First-principles data

DFT-PBEsol predicts that LaTi$_2$Ir$_3$ (P4/mmm) has a near-Fermi-level density of states (DOS, window half-width ≈ 0.4 eV) of 0.588 states/eV per atom and a frequency of the highest optical mode at Γ in the computed cell of 319.3 cm^-1.
DFT-PBEsol predicts that AlRuAs (P4/nmm) has a resistivity–mean free path product in the basal plane of 40.62 10⁻¹⁶ Ω m², a product of resistivity and electron mean free path along the c direction of 26.07 10⁻¹⁶ Ω m², a Poisson's ratio (Voigt–Reuss–Hill average) of 0.301, a longitudinal sound velocity v$_l$ (polycrystalline) of 5.772 km/s, a v$_t$ (polycrystal) of 3.079 km/s and a θ$_D$ from elastic constants of 408.6 K.
DFT-PBEsol gives LaMnBiO$_6$ (P312) (remark: not the ground state) an elastic stiffness constant C$_{44}$ of 55.24 GPa, a maximum site-projected spin moment of 2.452 μB, a Poisson's ratio (Voigt–Reuss–Hill average) of 0.336, a longitudinal sound velocity v$_l$ (polycrystalline) of 5.490 km/s, a v$_t$ (polycrystal) of 2.731 km/s and a θ$_D$ from elastic constants of 381.2 K.
DFT (r2SCAN) gives FrScO$_2$ (I-42d) a mean atomic volume of 22 Å³ per atom.
r²SCAN+D3(BJ) predicts that Al$_2$NP (P-4m2) has a harmonic mean of the directional hole effective masses of 0.485 m0.
AM05 predicts that Ca$_2$Pt$_2$Cd (Immm) (remark: doubtful: it includes the strain energy of another functional's geometry) has a formation energy of -0.7 eV/atom.
PBEsol+DMFT predicts that δ′-Ti$_2$N (I4$_1$/amd) has a largest long-lived d-shell local moment in the paramagnetic state of 0.084 μB, a max. instantaneous d moment of 1.557 μB and a quasiparticle mass enhancement 1/Z of 1.197.
MACE-MPA-0 (machine-learned potential) gives WRu$_2$Ir (Cmcm) a mean atomic volume of 15 Å³ per atom.